Simulation summary

crystal	case	method	remark	solute-to-nearest-Cu distance for the In solute [angstrom]	solute-to-nearest-C distance for the In solute [angstrom]	q$_{Bader}$ of the In solute [e]	V$_{Voronoi}$ of the In solute [Å3]
In at the coincidence interface of Cu(111) with two sheets of graphene	lowest-energy configuration, one solute atom per 0.66 nm² of interface, 12:13 surface-cell coincidence, in-plane rotation of 16.1°, in-plane strains of -1.5% and -1.5% in the graphene	r²SCAN+rVV10	an idealized interface, with no sites tried inside the graphene	2.61	3.03	0.40	16.3